Simulation summary

| compound | space group | case | method | crystallographic density Dx [g/cm³] | average nearest-neighbor distance [angstrom] | smallest first-neighbour distance of zinc [angstrom] | maximum first-shell bond length around zinc [angstrom] | lattice strain perpendicular to the (001) planes [%] | lab value |
|---|---|---|---|---|---|---|---|---|---|
| perovskite KZnF3 | Pm-3m | -1.5% biaxial strain in the (001) plane | r2SCAN meta-GGA | 4.112 | 2.171 | 1.995 | 2.049 | 1.156 | unstrained KZnF3 (cubic perovskite, Pm-3m): density 4.024 g/cm³ (295 K, X-ray density) |